Computed values

crystal  symmetry  system  method  result
Mo3 S1 Se4 Te1  Cm, no. 8  -  GGA-PBE  computed band gap Eg 0.72 eV
Al4 As1 P2 Sb1  Pmm2, no. 25  ε_[010] = +1%, uniaxial  GFN1-xTB (tight binding)  frequency of the lowest Γ-point optical mode (negative values denote imaginary frequencies) 38.42 cm⁻¹